Computed values

Crystal	Space group	Method	max. Stoner factor
V2Cr2SiB6	Cmmm	linear response in LDA	0.67
TiMo2C2	R-3m	linear response in LDA	0.42